Computed values

According to transition-state theory on optB88-vdW//r2SCAN+rVV10, MoOF4 adsorbed on a full inhibitor layer of acetic acid (bound by AcOH + OH* → C2H3O2* + H2O; 3.4 per nm²), less one molecule per cell, on amorphous SiO2 with 4.1 OH per nm² (1.45 nm² cell) (remark: not checked against measurements; one patch of a glass that a learned potential made; the slab has a lower form; with estimated vibrations) has an Arrhenius desorption activation energy of the intact molecule at 400 °C of 1.00 eV, a log10 of the molecular desorption rate constant in s⁻¹ at 250 °C of 8.2, a log10 of the molecular desorption rate constant in s⁻¹ at 400 °C of 10.4 and a log10 of the molecular desorption rate constant in s⁻¹ at 550 °C of 11.8.